First-principles data

compound & symmetry & system & functional & remark & quadrupole coupling constant C$_Q$(²⁷Al) [MHz] \\
\hline
wurtzite AlN & P63mc & Zn on Al's site next to a vacancy of N, charge -1, spin 1/2, about Cs symmetry, nucleus: Al with 3 N at 1.88 to 1.91 Å, with the most spin & r²SCAN on HSE06 geometries & the sign means little, as η is near 1 & 5.43 \\